Calculated properties

| Compound | Symmetry | System | Functional | ΔEf [eV atom⁻¹] | observed |
|---|---|---|---|---|---|
| monoclinic tungsten dinitride | Cm, monoclinic | - | r²SCAN | -0.21 | - |
| ScSbF6 | C2 | - | r2SCAN+rVV10 | -3.37 | - |
| monoclinic Mo1 O5 Zn3 | C2/m, monoclinic | - | r²SCAN | -1.63 | - |
| orthorhombic Ag2 Ge1 In1 | Cmcm, orthorhombic | spin-unpolarized | r²SCAN | -0.01 | - |
| nitronium nitrate (dinitrogen pentoxide) | - | spin-unpolarized | r2SCAN+rVV10 | -0.18 | N2O5 (solid, P63/mmc): formation enthalpy -43.1 kJ/mol, or -0.0638 eV/atom (298 K) |
| IrPtSnSiSb | P21 | - | r2SCAN+rVV10 | -0.53 | - |
| tetragonal Co1 Mn2 Zn1 | P4mm, tetragonal | - | r²SCAN | -0.11 | - |
| monoclinic Hg1 Li4 S3 | Cc, monoclinic | - | HSEsol | -1.09 | - |
| hexagonal Be1 Rb1 Sb1 | P6_3/mmc, hexagonal | - | r2SCAN+rVV10 | -0.33 | - |
| TiMo3Sn2 | P3m1 | - | r²SCAN | -0.07 | - |
| orthorhombic Fe2 O9 Sb2 Sc2 | Pbam, orthorhombic | - | r2SCAN+U+rVV10 | -2.33 | - |
| orthorhombic Fe11 O16 | Imma, orthorhombic | - | r2SCAN+U | -1.63 | - |